{"compound": "tetragonal Al2CS", "space_group": "P-4m2", "system": "hole carriers", "method": "HSE06 with spin–orbit coupling", "highest power factor over relaxation time (with a coefficient of at least 100 microvolt per K, 300 K) [×10¹⁰ W/(m K² s)]": 7.0}
{"compound": "rhombohedral BaRuF6", "space_group": "R-3m", "method": "r2SCAN meta-GGA", "remark": "has imaginary modes; without LO-TO splitting", "highest zone-center phonon frequency [cm⁻¹]": 613}
{"compound": "rhombohedral La2MgCoO6", "space_group": "R-3", "method": "r²SCAN+U", "volume [Å³ per atom]": 11.5}
{"compound": "tetragonal BiNiTaO6", "space_group": "P42nm", "method": "r²SCAN+U", "remark": "without LO-TO splitting", "highest zone-center phonon frequency [cm⁻¹]": 795}
{"compound": "monoclinic K3NaW2O8", "space_group": "C2/c", "method": "r2SCAN meta-GGA", "mean longitudinal polar phonon [meV]": 31}
{"compound": "triclinic BaCdAs2O7", "space_group": "P-1", "method": "r2SCAN meta-GGA", "vibrational free energy (50 K) [meV/atom]": 67, "vibrational free energy (100 K) [meV/atom]": 64, "vibrational free energy (200 K) [meV/atom]": 52, "vibrational free energy (298 K) [meV/atom]": 31, "vibrational free energy (600 K) [meV/atom]": -66, "vibrational free energy (1000 K) [meV/atom]": -250}
{"compound": "BaDy2MnO5", "space_group": "Pnma", "method": "r²SCAN+U", "rms displacement at 298 K (Ba, a) [Å]": 0.088, "rms displacement at 298 K (Ba, b) [Å]": 0.086, "rms displacement at 298 K (Ba, c) [Å]": 0.099, "rms displacement at 298 K (Dy, a) [Å]": 0.060, "rms displacement at 298 K (Dy, b) [Å]": 0.063, "rms displacement at 298 K (Dy, c) [Å]": 0.064}
{"compound": "tetragonal PtTiO4", "space_group": "I41md", "system": "electrons as charge carriers", "method": "r²SCAN with spin–orbit coupling", "remark": "The undoped crystal's own electrons and holes change the coefficient by 10 μV/K or more up to 10¹⁸ per cm³ at 900 K, and the second set's often at heavier doping and lower temperature too. Those values hang on the gap, and on giving electrons and holes the same relaxation time. r2SCAN usually makes a gap too narrow. HSE06 gives these bands a gap of 2.34 eV", "Seebeck coefficient at 600 K (doping 1e+18 per cm³) [μV/K]": -655, "Seebeck coefficient at 600 K (doping 1e+19 per cm³) [μV/K]": -458, "Seebeck coefficient at 600 K (doping 1e+20 per cm³) [μV/K]": -264, "Seebeck coefficient at 600 K (doping 1e+21 per cm³) [μV/K]": -106}
{"compound": "orthorhombic BaAuSF", "space_group": "Cmme", "system": "at 300 K", "method": "r2SCAN meta-GGA", "lattice thermal conductivity [W/(m K)]": 2.5, "isotopically pure lattice thermal conductivity [W/(m K)]": 2.5, "lattice thermal conductivity in 100 nm grains [W/(m K)]": 1.7, "lattice thermal diffusivity [mm²/s]": 1.4, "isochoric heat capacity [MJ/(m³ K)]": 1.75, "heat capacity weighted anharmonic linewidth percent of frequency": 2.8}
{"compound": "Ba(ClO4)2·3H2O", "space_group": "P63/m", "method": "r2SCAN meta-GGA", "vibrational free energy (50 K) [meV/atom]": 151, "vibrational free energy (100 K) [meV/atom]": 148, "vibrational free energy (200 K) [meV/atom]": 137, "vibrational free energy (298 K) [meV/atom]": 120, "vibrational free energy (600 K) [meV/atom]": 40, "vibrational free energy (1000 K) [meV/atom]": -113}
{"compound": "LiCrP2O7", "space_group": "P21", "system": "at 300 K", "method": "r²SCAN+U", "lattice thermal conductivity within one 100 nm grain (a) [W/(m K)]": 4.2, "lattice thermal conductivity within one 100 nm grain (b) [W/(m K)]": 3.4, "lattice thermal conductivity within one 100 nm grain (c) [W/(m K)]": 3.4}
{"compound": "orthorhombic yttrium scandate", "space_group": "Imma", "system": "electrons as charge carriers", "method": "HSE06 with spin–orbit coupling", "Seebeck coefficient at 600 K (doping 1e+18 per cm³) [μV/K]": -527, "Seebeck coefficient at 600 K (doping 1e+19 per cm³) [μV/K]": -331, "Seebeck coefficient at 600 K (doping 1e+20 per cm³) [μV/K]": -155, "Seebeck coefficient at 600 K (doping 1e+21 per cm³) [μV/K]": -75}